We ran r2SCAN on a single interstitial W atom in a-In2O3 (charge +6, mean over cells' lowest sites) (remark: a learned potential made the glass) and found that its Bader charge of W is 3.11 e and its net spin moment is 0.0 μB. We ran r2SCAN on a pristine Si-N bond near the interface of nitrided SiO2 on the Si(001) substrate (1.5 Å into the amorphous SiO2 from interface 1, total charge 0, reaction: Si-N + NH3 → Si-NH2 + H-N) (remark: one path at one site in one model; the bonds that change differ from those named; not checked against measurements) and found that its forward barrier is 0.73 eV, its reverse barrier is 0.26 eV and its reaction energy (final less initial state) is 0.48 eV. We ran HSE06 on r2SCAN geometries on a metal with a share of the trapped electrons at an O vacancy (charge 0) in amorphous In-Zn-O with In:Zn = 1:1 (remark: such values missed their lab check; a learned potential made the glass; some sites may ionize in a larger cell; some sites include a lasting rearrangement of the glass) and found that its size of the quadrupole coupling C_Q of ⁶⁷Zn (mean over 10 sites where that is Zn) is 27.1 MHz, its size of the quadrupole coupling C_Q of ⁶⁷Zn (lowest of 10 sites where that is Zn) is 4.1 MHz, its size of the quadrupole coupling C_Q of ⁶⁷Zn (highest of 10 sites where that is Zn) is 56.1 MHz and its scatter (1σ) of the size of the quadrupole coupling C_Q of ⁶⁷Zn (over 10 sites where that is Zn) is 16.4 MHz. We ran PBEsol ΔSCF on r2SCAN+rVV10 geometries on a surface O atom (bonded to H and 2 Zr, and to Hf of the adsorbate; 0.2 Å above the adsorbate-free surface's top heavy atom) beside the adsorbed product of the step O-Hf(NMe2)3* + H2O → O-Hf(NMe2)2(OH)* + HNMe2 (earlier: Hf(NMe2)4 binds at O-H and loses NMe2 as HNMe2) on hydroxylated (001) face of monoclinic-phase ZrO2 bearing 7.5 bridging OH groups per square nanometer (coverage 0.93 per nm²) (remark: its lab check passed, but had no case like this; the product may have lower forms) and found that its core-level O 1s binding energy (from the vacuum level of the adsorbate-free surface, calibrated to one measured line) is 536.91 eV and its core-level O 1s binding-energy shift (relative to the substrate's own line) is 1.78 eV. When the gas-phase dissociative ionization e⁻ + CoH(cod) → CoH + cod⁺ + 2 e⁻ (cod: 1,5-cyclooctadiene) is calculated with ωB97M-V//ωB97X-D3(BJ) (remark: not checked against measurements; a ground state's spin is unsure), the thermochemical threshold energy at 0 K is 10.02 eV. When Sn substituting for Ga at the Ga core of an intrinsic (vacancy-type) Frank partial in cubic GaAs (No. 216) (Burgers vector 1/3⟨111⟩, line along ⟨110⟩, fault plane (111), lowest core structure found, one defect per 16.0 Å of line) is calculated with r2SCAN (remark: this method missed its lab check in Si; includes the potential of a charged line, which depends on the cell), the binding energy to the dislocation (positive if they attract, Fermi level 0.09 eV above the valence band) is 0.40 eV and the binding energy to the dislocation (positive if they attract, Fermi level 0.85 eV above the valence band) is 0.77 eV. We ran a mean-field microkinetic model on rev-vdW-DF2 (worse than guessing on published processes) on thermal IrCp(C4H6)/O3/H2 ALD of Ir on Ir(100) (doses: 10 Pa for 2 s then 100 Pa for 10 s then 100 Pa for 10 s, with 5 s purges) (remark: this model missed its lab check; the model has no sink for the precursor's carbon, so any that stays limits growth; the precursor may go on decomposing, so the real window may end far lower; the film may be impure) and found that its lowest temperature of the ALD window (scanned from 50 to 400 °C) is 50 °C. We ran r2SCAN on an In atom (bonded to 5 O; 3.77 Å from the defect) (the lower in coupling of 2 such) at interstitial H (charge -1; as H on metal; nearest metals Ga at 1.6 Å, In at 2.0 Å, Zn at 3.0 Å, Ga at 3.1 Å and In at 3.5 Å) in a-In–Ga–Zn–O with cation ratio In:Ga:Zn = 2:3:1 (remark: such values missed their lab check, which had only other elements; a learned potential made the glass; usually not the lowest form at this charge; includes a lasting rearrangement of the glass) and found that its quadrupole coupling C_Q of ¹¹⁵In is -160 MHz and its field-gradient asymmetry η is 0.82.